r²SCAN+rVV10 predicts that La5P4F [#79] has a hyperbolic bandwidth of 0.00 eV and a ⟨ε2^inter⟩ (800–2500 nm) of 5.6.
r²SCAN shifted to the HSE06 gap gives BaRuO4Cl [P-1] a long-wavelength refractive index of 1.99, an ε∞ of 3.97, a n at 589 nm of 1.84, an optical anisotropy Δn in the long-wavelength limit of 0.128, a double refraction for 589 nm light of 0.388 and an energy at which direct absorption first reaches 1 per micrometre of 1.62 eV.